Calculated properties

Formula  Symmetry  Case  Method  Result
Sr5Ta6O20  P-1, #2  -  r²SCAN  volume per atom 13.9 Å3/atom
hexagonal SrNiO3  P63/mmc  -  r²SCAN  D_calc 5.44 g/cm^3; energy above the convex hull of competing phases 17 meV/atom; atomisation energy per atom 4.93 eV atom⁻¹
ZnBeTe2  R3m  -  r²SCAN  net magnetic moment μ 0.00 Bohr magnetons per atom
tetragonal zircon BiVO4  I41/amd  Si on V's site  r²SCAN, against HSE06's band edges  acceptor transition level of the dopant relative to the valence-band maximum 0.48 eV; min(E_T − E_V, E_C − E_T) for the deepest defect level 0.48 eV